Calculated properties

Formula  Case  Method  Remark  Result
amorphous In2O3  one He atom, at one cell's bottleneck, in a ring of 4 In and 4 O atoms, centred 1.68 Å from the nearest atom of the undisturbed glass, closest contact He to O 2.03 Å  rev-vdW-DF2 on r2SCAN+rVV10 geometries  not checked against measurements; a learned potential made the glass; a lower path may be missing  E_TS − E_gas for permeation (TS: highest point of the easiest path through the glass, gas: free-gas reference state) 2.06 eV; percolation barrier for diffusion through the glass, measured from the deepest site 1.50 eV
ferroelectric orthorhombic hafnium oxide  Si_Hf–O_i complex, charge +1, spin 1/2, about C1 symmetry, nucleus: O with 1 Si at 1.89 Å and 2 Hf at 2.09 to 2.17 Å, 2.39 Å from the atom with the most spin  hybrid DFT (HSE06)  the electron may be partly the host's own  ¹⁷O isotropic hyperfine coupling constant -4.92 MHz; anisotropic ¹⁷O hyperfine coupling constant b (A∥ = a + 2b) -7.86 MHz; eQV_zz/h at the ¹⁷O nucleus -3.43 MHz; quadrupolar asymmetry parameter η_Q 0.69; ∫(ρ↑ − ρ↓) dV over the atom's Voronoi cell 0.043 electrons; N_s↑ − N_s↓ in the atom's PAW sphere 0.001 electrons